First-principles data

Compound, Symmetry, System, Functional, Remark, Result
HZO, Pc, "complex formed by hafnium-site strontium and hafnium-site tungsten, polar orthorhombic phase, Hf and Zr in alternate (001) planes, charge 0, atom: W with 7 O at 1.79 to 2.24 Å, part of the defect", r²SCAN, -, ground-state partial charge on tungsten from Bader analysis 3.03 e
"O-covered W(110) (0.50 ML, threefold sites, 2×1)", -, "surface W atom (bonded to H, O and 10 W, and to O of the adsorbate; 1.1 Å below the adsorbate-free surface's top heavy atom) beside the adsorbed product of the step MeOH → OMe* + H* (MeOH dissociates at a bond to H), areal coverage of 0.88 per square nanometer", r2SCAN on r2SCAN+rVV10 geometries, the product may have lower forms, "initial-state Bader charge of W (no core hole) 0.73 e; final-state Bader charge of W, including the core-hole charge 0.17 e"
CuAl2, I4/mcm, "W on Al's site, θ phase structure, 96-site supercell", r²SCAN, leaves out electrons at density maxima between the atoms, Bader charge on W -0.90 e
orthorhombic Hf0.5Zr0.5O2 sandwiched between W(001) electrodes with 6.0 additional O atoms/nm², -, "W atom (bonded to 1 H at 1.87 Å, 2 O at 2.03 to 2.08 Å and 6 W at 2.72 to 3.27 Å; bonded to the added H; in the electrode's outer plane that the polarization points away from) at interstitial H (0.9 Å outside the electrode's outer plane that the polarization points away from) in a stack", r²SCAN, "one small model of the interface; the stack has a lower, rebuilt form", ground-state atoms-in-molecules (AIM) charge on W 0.96 e
amorphous SiO2 with 4.1 OH per nm², -, "W atom (in Cl4W; bonded to 4 Cl, and to 2 O of the surface) of the adsorbed product of the step O-H* + O-WCl5* → (O)2WCl4* + HCl (earlier: WCl6 binds at O-H and loses Cl as HCl), coverage 0.69 per nm²", r2SCAN on r2SCAN+rVV10 geometries, "one small patch, and a learned potential made the glass; the surface is metastable, as it has a lower form; the product may have lower forms; less sure, as electrons probably drifted into a level that the hole pulls down", "final-state Bader charge of W, including the core-hole charge 2.43 e; ΔN_Bader of the adsorbate (core-hole state minus ground state, overestimates charge transfer) 0.47"
uncovered (111) face of platinum, -, "W atom (in Cl4W; bonded to 4 Cl, and to 3 Pt of the surface) of the adsorbed product of the step WCl5 → WCl4* + Cl*, areal coverage of 0.94 per square nanometer", r2SCAN on r2SCAN+rVV10 geometries, the program warned about the relaxation's electronic state; the product may have lower forms, "initial-state Bader charge of W (no core hole) 1.96 e; final-state Bader charge of W, including the core-hole charge 1.47 e; ΔN_Bader of the adsorbate (core-hole state minus ground state, overestimates charge transfer) 1.26"
an extra W atom in hydrogenated amorphous silicon carbonitride (SiCN:H) with 39% H, -, "charge 0, mean over cells", r²SCAN, the glass is a bond-switching model; charge or spin leaves the guest in some cells; an electronic state is unsure; a saddle is unconfirmed, Bader charge of W at the highest-energy point of the migration path 1.25 e; total spin magnetic moment at the top of the migration barrier 0.5 μB; nearest-neighbor distance of W at the transition state of migration 1.65 angstrom; saddle-point strain energy of the amorphous network during migration 13.18 eV
Ti2CN, I41/amd, "one extra W atom, ordered alloy, occupying one Ti site after displacing its Ti atom", r²SCAN, -, Bader charge on W 1.53 e; magnetic moment on the W atom 0 μB; defect relaxation volume 24.5 Å^3; nearest W–N separation 1.96 angstrom; nearest W–C separation 1.98 angstrom; nearest W–Ti separation 2.34 angstrom
extra W atom in porous OSG (SiCOH) with CH3:Si = 2:3, -, "charge q = 0, average of all cells", r²SCAN, the glass is a bond-switching model; a saddle is unconfirmed; charge or spin leaves the guest in some cells; an electronic state is unsure, Bader charge of W at the highest-energy point of the migration path 1.30 e; total spin magnetic moment at the top of the migration barrier 1.3 μB; nearest-neighbor distance of W at the transition state of migration 1.68 angstrom; saddle-point strain energy of the amorphous network during migration 11.53 eV
iridium, Fm-3m, "decohesion at a (111) layer of tungsten atoms substituting for iridium, 3.91 W atoms/nm² (1 per 4 primitive surface cells), charge-neutral supercell, cleaved between atomic layers 2.22 Å apart, W on the relaxed cleavage surface", r²SCAN, -, Bader charge on W 1.18 e; nearest W–Ir separation 2.636 angstrom; W height above the topmost host atom -0.03 angstrom
bare C54-TiSi2(001), -, "W atom (bonded to 4 N, and to 2 Si of the surface) of intact adsorbed W(NtBu)2(NMe2)2, coverage 0.64 per nm²", r2SCAN on r2SCAN+rVV10 geometries, "the thin slab distorts; the surface is metastable, as it has a lower form; partly dissociated, with a bond stretched by over 18%; a bond of the surface opens", "initial-state Bader charge of W (no core hole) 1.78 e; final-state Bader charge of W, including the core-hole charge 1.33 e; ΔN_Bader of the adsorbate (core-hole state minus ground state, overestimates charge transfer) 1.13"